DFT results

SnSe with 10^18.5 potassium dopant atoms per cubic centimetre, synthesized at 700 °C with the anion share set to 0.9 by our DFT code (r²SCAN) => decimal logarithm of the hole number density per cubic centimetre 20.35, log10 of the compensating charge density in e/cm³ 15.66, supersaturation Δμ -0.221 eV
BAs grown in a hydrogen ambient (10^−1 bar, 800 °C, anion share 0) with Be at a doping level of 10^19.36 cm⁻³ and given a post-growth anneal at 700 °C by VASP (PBEsol with hybrid band edges) => decimal logarithm of the hole number density per cubic centimetre 19.36, acceptor ionisation energy 0.0474 eV, decimal logarithm of the solubility in atoms per cubic centimetre 18.95, supersaturation Δμ 0.178 eV